Te substituting for S in free-standing monolayer 2H-MoS₂ | HSE06 hybrid DFT (remark: not checked against measurements) | neutral formation energy referenced to solid Te and α-S 1.04 eV
a-Al₂O₃ slab with 7.2 surface OH per nm², reaction O-[C4H12NSi]* + HfCl4 → O-HfCl3* + [C4H12NSi]Cl at a full inhibitor layer of bis(dimethylamino)dimethylsilane (bound by SiMe2(NMe2)2 + H* → SiC4H12N* + C2H7N; 1.8 per nm²), less one molecule per cell,, 1.11 nm² cell, gas at 10 Pa | transition-state theory on ωB97M-V//r2SCAN+rVV10 (remark: not checked against measurements; an unconfirmed saddle; one patch of a glass that a learned potential made; the slab has a lower form; with estimated vibrations) | log10 of the forward rate constant from the adsorbed state (s⁻¹) at 250 °C -13.6
Si(001)-(2×1) surface terminated with hydrogen except at the reaction site, band of the antisymmetric deformation of SiH3 bonded to Ge (2 modes per cell) at the reacting site after the step SiH4(g) → SiH3* + H* (at the two atoms of one dimer (bare Si and bare Ge)), 2.4 nm² cell | rev-vdW-DF2 (remark: the product may have lower forms) | intensity-weighted mean harmonic frequency 907 cm-1
gas-phase reaction PtCl2 → PtCl + Cl | a collision-limit estimate on ωB97M-V//PBE0-D3(BJ) with Lindemann falloff (remark: not checked against measurements; spin-orbit coupling is treated only roughly; the program warned about an electronic state) | log10 of the upper-bound rate coefficient in s⁻¹ (300 °C, 100 Pa N₂ buffer gas) -18.5
amorphous In-Ga-Zn-O (In:Ga:Zn = 2:3:1), Ga atom (bonded to 4 O at 1.81 to 1.91 Å), defect-free, quenched sample 1 | LAK on r2SCAN geometries (remark: such values missed their lab check; a learned potential made the glass; the sign means little, as η is near 1) | ⁷¹Ga quadrupolar coupling constant C_Q 9.8 MHz
gaseous Pd(O2CH)⁻, singlet, rearranged, anion of: (formato)palladium | ωB97X-D3(BJ) | zero point energy (ZPE) 0.597 eV | lowest harmonic vibrational frequency 86 cm-1 | maximum harmonic wavenumber ν̃_max 2787 cm-1
gaseous BF2I, name: difluoroiodoborane | PBE0-D3(BJ)//ωB97X-D3(BJ) (remark: not checked against measurements) | adiabatic EA 0.41 eV | VDE of the anion 2.03 eV
gaseous SnH3I⁻, doublet, anion of: trihydridoiodotin | ωB97X-D3(BJ) | largest H–Sn–I bond angle 153 °